We ran DFT (PBEsol) on PtFeO3 (Cmmm, no. 65) and found that its formation energy is -0.80 eV/atom.
When CoAl7MoTa2 (Cm, no. 8) is calculated with vdW-DF-C09, the calculated band gap is 0.00 eV.
We ran hybrid DFT (HSE06) on Eu2CN2O2 (P-3m1) and found that its magnetic moment is 1.71 μB/atom.
We ran hybrid DFT (HSE06) on VGeO4 (Pmmn, no. 59) (remark: doubtful: it includes the strain energy of another functional's geometry) and found that its energy relative to the I41md order is 1.595 meV/atom.
We ran DFT (PBEsol) on A15 trivanadium silicide (uniaxial ε_[110] = +1%, ε⊥ = 0) and found that its density of states within about 0.2 eV of the Fermi level is 1.520 states/eV per atom, its energy relative to the unstrained cell is 0.990 meV/atom and its uniaxial stress, positive in tension is 2.850 GPa.
When VRbN2 (Fd-3m, no. 227) is calculated with SG4, the Poisson's ratio (Hill average) is 0.345, the longitudinal speed of sound in a polycrystal is 6.389 km/s, the transverse speed of sound in a polycrystal is 3.107 km/s and the elastic Debye temperature is 400.9 K.
We ran PET-MAD-S 1.6 (machine-learned potential) on LaAg2Ga2 (I4/mmm) and found that its bulk modulus is 82 GPa.
We ran DFT (r2SCAN) on Cu2Ni5Mn (I4/mmm, no. 139) and found that its density of states within about 0.2 eV of the Fermi level is 0.545 states/eV per atom, its spin polarisation near the Fermi level is -48.05 % and its largest spin moment on one atom is 3.520 μB.
When Zr2CrHf2Mn (Cmcm) is calculated with PET-OMat-S (machine-learned potential), the volume is 18.8 Å³/atom.
When AgCo2Ru2 (I4mm, no. 107) is calculated with DFT (PBEsol), the volume is 12.7 Å³/atom.
When CdBa2O3 (Pnma, no. 62) is calculated with MACE-MPA-0 (machine-learned potential), the shear modulus (Hill average) is 30.14 GPa, the Young's modulus (Hill average) is 79.13 GPa, the Poisson's ratio (Hill average) is 0.313, the longitudinal speed of sound in a polycrystal is 4.178 km/s, the transverse speed of sound in a polycrystal is 2.181 km/s and the elastic Debye temperature is 272.2 K.
We ran DFT (r2SCAN) on Pt6Ta7 (R-3m, no. 166) and found that its density is 18.60 g/cm³, its mean distance to the nearest neighbour is 2.678 Å, its lattice constant a is 5.216 Å, its lattice constant c is 27.70 Å and its mean distance from the Pt site to its 12 nearest neighbours is 2.817 Å.
We ran SevenNet-l3i5 (machine-learned potential) on RhCoMo4 (F-43m, no. 216) (lattice fixed to that of Cr4CoRh) and found that its longitudinal speed of sound in a polycrystal is 8.998 km/s, its transverse speed of sound in a polycrystal is 2.938 km/s and its elastic Debye temperature is 430.1 K.
When NiCuRu4Ta2 (P4/mmm, no. 123) is calculated with SevenNet-0 (machine-learned potential), the elastic constant C44 is 35.12 GPa, the Poisson's ratio (Hill average) is 0.422, the longitudinal speed of sound in a polycrystal is 4.823 km/s, the transverse speed of sound in a polycrystal is 1.767 km/s and the elastic Debye temperature is 245.6 K.
We ran LAK on CrIn2O6 (I-42m, no. 121) and found that its formation energy is -1.82 eV/atom.
When RhAgTl2Cl6 (Fm-3m, no. 225) is calculated with DFT (PBEsol), the formation energy is -0.76 eV/atom.